DFT results

compound; case; functional; remark; aluminum 2p3/2 ionisation energy referred to the adsorbate-free surface's vacuum level after calibration against a single measured line [eV]
bare α-Al2O3(0001); "surface Al atom (bonded to 6 O; 0.7 Å below the adsorbate-free surface's top heavy atom) beside the adsorbed product of the step Hf(NEtMe)4 → Hf(NEtMe)3* + NEtMe*, coverage 0.73 per nm²"; HSE06 ΔSCF on r²SCAN+rVV10 geometries; "its lab check passed, but had no case like this; its calibration, in a metal, may not carry over; the product may have lower forms"; 78.49